r2SCAN run on amorphous multicomponent oxide with In, Ga and Zn cations in a mole ratio of 3:1:1, In atom (bonded to 6 O at 2.03 to 2.29 Å), quenched structure 2, no defects (remark: such values missed their lab check, which had only other elements; a learned potential made the glass) finished: nuclear quadrupole interaction constant C_Q(¹¹⁵In) = 193 MHz, EFG tensor asymmetry = 0.28
r²SCAN+rVV10 run on short-circuited VN(111)/AlN(0001)/VN(111) capacitor with a wurtzite film and N-terminated electrodes, abrupt monodomain MFM stack, film of 8 cation layers, rs-VN strained to its lattice, layers numbered from tail to head of P (remark: not checked against measurements; the electrode is strained by up to 5.6%; an electrode reconstructed) finished: cation ⟨q_Bader⟩ in cation layer 1 = 2.39 e, cation ⟨q_Bader⟩ in cation layer 2 = 2.40 e, cation ⟨q_Bader⟩ in cation layer 3 = 2.40 e, cation ⟨q_Bader⟩ in cation layer 4 = 2.40 e, cation ⟨q_Bader⟩ in cation layer 5 = 2.40 e, cation ⟨q_Bader⟩ in cation layer 6 = 2.40 e
HSE06 on r²SCAN+rVV10 geometries run on wurtzite AlN:Si with 6.25% cation-site substitution and 2.08% of cation sites vacant for charge compensation, zero external stress, single Al44Si3N48 SQS cell, concerted ferroelectric switching via layered hexagonal geometry (remark: not checked against measurements) finished: switching barrier Eb = 217.8 meV per formula unit
HSE06 run on Al on W's site in a stack of orthorhombic Hf0.5Zr0.5O2 between W(001) electrodes with 6.0 more O per nm², at interface 1 in the electrode's terminating plane, bound to 2 O + 6 W, defect density 7.5×10¹³ per cm² (remark: one site in one model; only its sign was checked against measurements) finished: ΔSBH for electrons (positive = increase in effective work function) = -0.17 eV
r2SCAN run on low quartz (SiO2), V(Si)–S(O) center, in the q = +2 charge state (remark: such values missed their lab check; an unsure alignment) finished: Si 2p XPS binding energy shift from the pristine host (initial-state approximation, one atom 3.4 Å away from the defect center) = 1.88 eV, Si 2p XPS binding energy shift from the pristine host (initial-state approximation, one atom 3.5 Å away from the defect center) = 1.33 eV, Si 2p XPS binding energy shift from the pristine host (initial-state approximation, one atom 3.9 Å away from the defect center) = 1.88 eV, Si 2p XPS binding energy shift from the pristine host (initial-state approximation, one atom 4.3 Å away from the defect center) = 1.47 eV, O 1s XPS binding energy shift from the pristine host (initial-state approximation, one atom 4.6 Å away from the defect center) = 3.84 eV, Si 2p XPS binding energy shift from the pristine host (initial-state approximation, one atom 4.7 Å away from the defect center) = 1.83 eV
r2SCAN run on amorphous InGaZnO4, Ga atom (neighbours O at 1.87, 1.88, 1.90 and 1.95 Å; nearest metal In at 3.01 Å; 2.47 Å from the defect) at interstitial H (charge +1; as a hydroxyl; nearest metals Ga at 2.5 Å, In at 2.6 Å, In at 2.8 Å, Zn at 2.8 Å and Ga at 2.8 Å) (remark: such values missed their lab check; a learned potential made the glass) finished: NQCC C_Q for Ga-71 = -23.9 MHz, EFG tensor asymmetry = 0.61
r²SCAN+rVV10 run on wurtzite-structure AlN containing 16.7 at.% calcium and 16.7 at.% zirconium relative to total cations, no applied stress, one SQS realization with cell contents Al32Ca8Zr8N48 finished: mean Born effective charge of nitrogen at right angles to the c axis = -2.75 e, average Born effective charge of N, ∥ c = -2.87 e
r²SCAN+rVV10 run on AlMe2(OiPr) adsorbed on a free monolayer of MoS2, molecular adsorption, coverage 0.72 nm⁻² finished: surface deformation energy = 0.01 eV, adsorbate strain energy (distortion/interaction analysis) = 0.13 eV, interaction energy of the deformed adsorbate and surface = -0.82 eV, non-local van der Waals contribution to the adsorption energy = -0.48 eV
RPBE//rev-vdW-DF2 run on CH2OH(a) → CH2(a) + OH(a) at the Si-terminated Mo5Si3(110) surface (remark: not checked against measurements) finished: ΔE_rxn (species adsorbed separately) = -1.38 eV
PBEsol on r²SCAN+rVV10 geometries run on vacuum-separated HfO2 (-111) slab containing 6 cation layers and constructed from the monoclinic structure (space group P21/c), bare, doped with 1 Nb for Hf and 1 N for O per 44 Å² cell, dopants in the second cation layer (remark: not checked against measurements) finished: solution energy (taking up monoclinic NbON and giving off monoclinic HfO2) = 0.398 eV per Nb, change in the vacuum level difference across the slab relative to the undoped slab (surface closer to the dopants minus surface farther away) = 0.14 eV
transition-state theory on optB88-vdW//r²SCAN+rVV10 run on silicon (100)-(2×1) surface in which every dimer carries one OH group and one hydrogen atom (OH always on the same side of the row), MoO2Cl2 adsorbed, cell footprint 1.18 nm², gas pressure set to 10 Pa (remark: not checked against measurements) finished: log10 of the equilibrium fractional coverage of the molecular (non-dissociated) precursor state at 250 °C, ignoring its reactions = -5.5
CCSD(T)//ωB97X-D3(BJ) run on gaseous ZrBr, name: zirconium monobromide (remark: not checked against measurements) finished: negative-ion vertical detachment energy = 1.38 eV
HSE06 run on amorphous gallium zinc oxide (Ga:Zn = 1:1 in atomic ratio) with interstitial hydrogen (remark: a learned potential made the glass; the activation energy is too high, to judge by measurements) finished: SD across samples of the long-range migration barrier (from the deepest site), charge +1 = 0.07 eV
LDA on r²SCAN+rVV10 geometries run on isolated slab with 2 metal-atom layers built from bulk ferroelectric Pca21 Hf0.5Zr0.5O2 in the (001) orientation, polarization along the c axis, alternating Hf/Zr layers, per 26 Å² surface cell: 2 adsorbed H2O per side, 1 H⁺ moved from the positive to the negative side (remark: not checked against measurements; rough, as the bare film leaves this phase) finished: H2O adsorption energy per cell relative to the bare film (negative = favorable) = -7.183 eV
r²SCAN+rVV10 run on clean Ru(0001) surface, band of the rock of CH3 bonded to N (the 2nd highest in wavenumber of 3 such; one mode per cell) at the reacting site before the step NMe2* + H* → HNMe2 (earlier: HNMe2 dissociates at a bond to H), A_cell = 1.0 nm² (remark: not checked against measurements) finished: IR intensity per cell with the field normal to the surface = 0.6 km/mol
transition-state theory on r²SCAN+rVV10 run on clean Cu(111) surface, reaction C5H9O2* + H2 → tBuCOOH + H* at a full inhibitor layer of pivalic acid (bound by tBuCOOH → C5H9O2* + ½ H2; 3.4 per nm²), cell footprint 1.48 nm², gas pressure set to 10 Pa (remark: this method missed its lab check on layers' densities and losses) finished: 250 °C desorption rate constant of the gaseous product, as log10(k/s⁻¹) = 12.2, log10 of the reactive sticking probability at 250 °C = -7.3
ωB97M-V//ωB97X-D3(BJ) run on the gas-phase dissociation MeCp → C6H6 (SMILES CC1=CC=C[C]1) + H, parent molecule: methylcyclopentadienyl radical (remark: not checked against measurements) finished: bond dissociation energy at 0 K = 4.89 eV
rev-vdW-DF2 run on reaction Zr(N(CH3)2)4* + H* → Zr(N(CH3)2)3* + HN(CH3)2* on Si-terminated ZrSi2(021) (axes c < a < b) (remark: the saddle is only one stage's, and another may be higher; a much lower path may exist; DFT didn't follow the whole path) finished: breaking Zr-N bond distance at the TS = 2.21 angstrom, N-H separation at the saddle point for the nascent bond = 1.58 angstrom, abs(ν_imag) at the TS, rigid slab = 543 cm-1, net Bader charge of the adsorbate at the transition state = -0.40 e, E_ZPE(TS) − E_ZPE(IS) = -0.09 eV
rev-vdW-DF2 run on 4-layer stack of InSe in AbbA CaaC AccA CbbC stacking, stacking order: bottom → top, anions: uppercase (remark: not checked against measurements) finished: energy of the valence band top measured from the vacuum level above = -5.646 eV, CBM energy referenced to the top-surface vacuum level = -5.029 eV
rev-vdW-DF2//r²SCAN+rVV10 run on clean W(110) surface, reaction Hf(NMe2)4 → C8H23HfN4* + H* (by C-H scission; Hf(NMe2)4 = tetrakis(dimethylamido)hafnium) at a full inhibitor layer of butyl(dimethylamino)dimethylsilane (bound by SiMe2(nBu)(NMe2) → SiC8H20N* + ½ H2; 2.0 per nm²), slab cell with a surface area of 1.48 nm² (remark: not checked against measurements; an unconfirmed saddle; the inhibitors move aside, over an unknown barrier) finished: transition-state energy relative to the separated reactants = 0.80 eV, ΔE‡ (from the adsorbed state) = 1.61 eV, change in transition-state energy due to the inhibitor (inhibited − uninhibited, most favorable site on each) = 3.84 eV
LC-ωPBE-D3(BJ)/SMD//B3LYP-D4 with no outer waters run on the aqueous equilibrium [LaF3(H2O)5] + F⁻ ⇌ [LaF4(H2O)3]⁻ + 2 H2O (remark: the same calculation in ωB97M-V/SMD missed its lab check; the method's mean absolute error on like measurements is 8.8 log units) finished: log10 K_assoc at T = 25 °C = 11.5
a mean-field microkinetic model on RPBE//rev-vdW-DF2 (worse than guessing on published processes) run on thermal ALD of Mo on Mo(110) from MoOF4, then NH3, then H2, doses: 10 Pa for 2 s then 100 Pa for 10 s then 100 Pa for 10 s, with 5 s purges (remark: this model missed its lab check; saturation is unsure, as dense layers rebuild the surface; no growth of Mo; that may be false, as this functional puts deposition too far uphill) finished: net Mo deposition per ALD cycle at 100 °C = 0.00 atoms/nm², net Mo deposition per ALD cycle at 200 °C = 0.023 atoms/nm²
TASK run on stack of amorphous Al2O3 on monolayer MoS2, heterointerface 1 (remark: one small model of the interface; the same calculation in HSE06 missed its lab check) finished: valence band offset (VBM of monolayer MoS2 less that of amorphous Al2O3) = 0.03 eV, conduction band offset (CBM of amorphous Al2O3 less that of monolayer MoS2) = 4.33 eV
LAK on r²SCAN geometries run on amorphous multicomponent oxide with In, Ga and Zn cations in a mole ratio of 2:1:2, metal with the most spin at an O vacancy (charge +1) (remark: not checked against measurements; a learned potential made the glass; the isotropic part lacks core polarization; such forms are almost never the stable ones; some sites may ionize in a larger cell; some sites aren't minima in HSE06) finished: isotropic ⁶⁹Ga hyperfine coupling (mean over 12 sites where that is Ga) = 1502 MHz, isotropic ⁶⁹Ga hyperfine coupling (lowest of 12 sites where that is Ga) = 611 MHz, isotropic ⁶⁹Ga hyperfine coupling (highest of 12 sites where that is Ga) = 2907 MHz, scatter (1σ) of the isotropic ⁶⁹Ga hyperfine coupling (over 12 sites where that is Ga) = 794 MHz
r²SCAN+rVV10 run on pristine (100) surface of TiN, reaction [C2H3O2]* + WCl5 → Cl* + [C2H3O2]WCl4* at a full inhibitor layer of acetic acid (bound by AcOH → C2H3O2* + ½ H2; 5.6 per nm²), slab cell with a surface area of 1.78 nm² (remark: an unconfirmed saddle) finished: QTAIM charge of the reacting Ti atom at the transition state = 1.98 e, QTAIM charge of the reacting O atom at the transition state = -1.26 e, QTAIM charge of the reacting W atom at the transition state = 2.13 e, QTAIM charge of the reacting Cl atom at the transition state = -0.61 e
DD-PBE0 on HSE06 geometries run on beta-Si3N4 (P63/m), P on Si's site next to interstitial H, charge -1, spin 1/2, about C1 symmetry, nucleus: H with 1 N at 1.02 Å, part of the defect, 2.65 Å from the atom with the most spin (remark: this charge is never the stable one) finished: ¹H isotropic hyperfine coupling constant = -0.05 MHz, axial component b of the ¹H hyperfine tensor (with A∥ = a + 2b) = 2.21 MHz, spin density integrated over the atom's Voronoi cell = 0.002 electrons
r²SCAN+rVV10 run on bixbyite-structure In2O3(111) fluorinated to 3.4 F per nm², reaction In* + 3 F* + H2(g) → In vacancy + InHF2(g) + HF(g) at a top In atom (originally bonded to 3 O and 3 F), A = 1.78 nm² per surface cell (remark: this method missed its lab check on which materials etch) finished: net reaction energy per atom removed = 6.73 eV
transition-state theory on ωB97M-V//r²SCAN+rVV10 run on a-HfO2 with a surface OH coverage of 6.7 per nm², reaction O-H* + HfCp(NMe2)3 → O-Hf(C5H5)(NMe2)2* + HNMe2 (HfCp(NMe2)3 = (cyclopentadienyl)tris(dimethylamido)hafnium) at a full inhibitor layer of butanethiol (bound by BuSH + OH* → C4H9S* + H2O; 3.3 per nm²), less one molecule per cell,, cell footprint 1.19 nm², gas pressure set to 10 Pa (remark: not checked against measurements; an unconfirmed saddle; one patch of a glass that a learned potential made; with estimated vibrations) finished: Arrhenius Ea of the reaction from the adsorbed state at 250 °C = 0.07 eV, log10 of the forward rate constant from the adsorbed state (s⁻¹) at 250 °C = 10.9, log10(k_rev/s⁻¹) at 250 °C = 12.3, log10 of the reactive sticking probability at 250 °C = -0.7
r²SCAN+rVV10 run on glassy Al2O3, reaction Al-O + HCl → Al-Cl + H-O of one molecule with one Al-O bond, one 1.76 Å bond screened for low product energy, nearest neighbours 4 O for the attacked Al and 3 Al for the leaving O, whose remaining bonds lie 97° and 128° from this one (remark: this method missed its lab check on reaction energies; a learned potential made the glass; other bonds change too; the search is unsure in glasses with a metal; the molecule splits at another bond first; the attacked bond doesn't fully break) finished: ΔE_rxn (vs. free molecule + empty glass, negative = favourable) = -0.48 eV
RPBE + transition-state theory with r²SCAN vibrations run on TaSi2 (P6222), stoichiometric crystal (remark: the same calculation in r2SCAN missed its lab check on diffusion in compounds; a lower path may exist) finished: diffusion activation energy Q in the c direction at 300 °C for net transport of entire formula units (not tracer diffusion) = 5.13 eV, log10 Dc of whole formula units (Dc in cm²/s, net transport along c, not tracer) at 100 °C = -69.4, log10 Dc of whole formula units (Dc in cm²/s, net transport along c, not tracer) at 300 °C = -45.2, log10 Dc of whole formula units (Dc in cm²/s, net transport along c, not tracer) at 400 °C = -38.5
r2SCAN run on zinc-blende GaAs, V(As)–N(As) center, in the q = +1 charge state finished: QTAIM charge of a single Ga atom 1.6 Å away from the defect centre = 0.86 e, QTAIM charge of a single Ga atom 2.8 Å away from the defect centre = 0.85 e, QTAIM charge of a single Ga atom 2.9 Å away from the defect centre = 0.87 e, QTAIM charge of a single Ga atom 3.0 Å away from the defect centre = 0.43 e, QTAIM charge of a single As atom 3.2 Å away from the defect centre = -0.64 e, QTAIM charge of a single As atom 3.4 Å away from the defect centre = -0.66 e
r²SCAN+rVV10//rev-vdW-DF2 run on CH2CHCHO adsorbed on Rh(111) (remark: the same calculation in rev-vdW-DF2 missed its lab check on binding energies; the slab's lower magnetic state isn't used) finished: ΔG of adsorption at 200 °C and a pressure of 10 Pa, harmonic adsorbate model = -1.12 eV, ΔG of adsorption at 300 °C and a pressure of 10 Pa, harmonic adsorbate model = -0.83 eV, ΔG of adsorption at 400 °C and a pressure of 10 Pa, harmonic adsorbate model = -0.54 eV